Computed values

We ran r2SCAN+rVV10 on MnRbCs2Cl6 (space group I4/m) (remark: the magnetic order is undecided) and found that its magnetization M is 0.40 Bohr magnetons per atom.